First-principles data

## ZrBi2PbO6 (space group #146)
MACE-MPA-0+D3(BJ) (machine-learned potential) results
atomic volume: 16.0 Å³/atom

## Al2Ir3Mn (space group #164)
PBEsol+SOC results
DOS within ~0.2 eV of EF: 0.371 states/eV per atom
largest local spin magnetic moment μ_spin: 3.371 Bohr magnetons
maximum on-site orbital magnetic moment (absolute value): 0.076 Bohr magnetons

## GaIr4Ca2Si3 (space group #115)
DFT (PBEsol) results
remark: without LO-TO splitting
highest optical phonon frequency at Γ: 453 cm⁻¹

## InNi4U (space group #216), uniaxial strain ∥ [110]: +0.5%
DFT (PBEsol) results
DOS within ~0.2 eV of EF: 1.520 states/eV per atom
degree of spin polarisation around EF: 27.05 %
largest local spin magnetic moment μ_spin: 0.265 Bohr magnetons
E(ε) − E(0): 0.220 meV/atom
uniaxial normal stress (compression negative): 0.864 GPa